Simulation summary

1. ZrTiSnO6 (P42nm): r²SCAN + spin-orbit coupling valence-band spin splitting Δ_v 0.00 meV, conduction-band spin splitting 0.00 meV
2. Cd₅GeBr₁₂ (C2/m): r²SCAN + spin-orbit coupling valence-band spin splitting Δ_v 0.00 meV, α (VB spin splitting) 0.00 eV Å, conduction-band spin splitting 0.00 meV, spin-splitting parameter α of the conduction band 0.00 eV Å
3. AlWO4 (C2/m): r²SCAN + spin-orbit coupling valence-band spin splitting Δ_v 0.00 meV, α (VB spin splitting) 0.00 eV Å, conduction-band spin splitting 0.00 meV, spin-splitting parameter α of the conduction band 0.00 eV Å
4. Na₂CdGe₂Se₆ (Cc): r²SCAN + spin-orbit coupling valence-band spin splitting Δ_v 4 meV, α (VB spin splitting) 0.11 eV Å, conduction-band spin splitting 10 meV
5. C₇H₇N₅ (P2₁/c): r²SCAN + spin-orbit coupling valence-band spin splitting Δ_v 0.00 meV, α (VB spin splitting) 0.00 eV Å, conduction-band spin splitting 0.00 meV, spin-splitting parameter α of the conduction band 0.00 eV Å
6. Cs₂I₄O₁₁ (P2₁/c): r²SCAN + spin-orbit coupling valence-band spin splitting Δ_v 0.00 meV, α (VB spin splitting) 0.00 eV Å, conduction-band spin splitting 0.00 meV, spin-splitting parameter α of the conduction band 0.00 eV Å
7. C8H6S2 (P21/c): r²SCAN + spin-orbit coupling valence-band spin splitting Δ_v 0.00 meV, α (VB spin splitting) 0.00 eV Å, conduction-band spin splitting 0.00 meV, spin-splitting parameter α of the conduction band 0.00 eV Å
8. Ti₂O(PO₄)₂ (P1̄): r²SCAN + spin-orbit coupling valence-band spin splitting Δ_v 0.00 meV, α (VB spin splitting) 0.00 eV Å, conduction-band spin splitting 0.00 meV, spin-splitting parameter α of the conduction band 0.00 eV Å
9. Bi2W3O10(TeO3)2 (C2/c): r²SCAN + spin-orbit coupling valence-band spin splitting Δ_v 0.00 meV, α (VB spin splitting) 0.00 eV Å, conduction-band spin splitting 0.00 meV, spin-splitting parameter α of the conduction band 0.00 eV Å
10. C11H9BrN4S (Pc): r²SCAN + spin-orbit coupling valence-band spin splitting Δ_v 1 meV, conduction-band spin splitting 0.00 meV
11. KYNb₆F₁₈ (R3): r²SCAN + spin-orbit coupling valence-band spin splitting Δ_v 0.00 meV, conduction-band spin splitting 3 meV
12. AgAuGa₂Te₄ (I4̄): r²SCAN + spin-orbit coupling valence-band spin splitting Δ_v 5 meV, α (VB spin splitting) 0.42 eV Å, conduction-band spin splitting 8 meV, spin-splitting parameter α of the conduction band 1.0 eV Å
13. KZnPS₄ (P2₁/m): r²SCAN + spin-orbit coupling valence-band spin splitting Δ_v 0.00 meV, α (VB spin splitting) 0.00 eV Å, conduction-band spin splitting 0.00 meV, spin-splitting parameter α of the conduction band 0.00 eV Å
14. Mg₇Si₈O₂₂(O₂) (C2/m): r²SCAN + spin-orbit coupling valence-band spin splitting Δ_v 0.00 meV, α (VB spin splitting) 0.00 eV Å, conduction-band spin splitting 0.00 meV, spin-splitting parameter α of the conduction band 0.00 eV Å
15. CsRbPdS₂ (Imm2): r²SCAN + spin-orbit coupling valence-band spin splitting Δ_v 0.00 meV, α (VB spin splitting) 0.06 eV Å, conduction-band spin splitting 8 meV
16. MgGa₄S₇ (Pmn2₁): r²SCAN + spin-orbit coupling valence-band spin splitting Δ_v 10 meV, conduction-band spin splitting 0.00 meV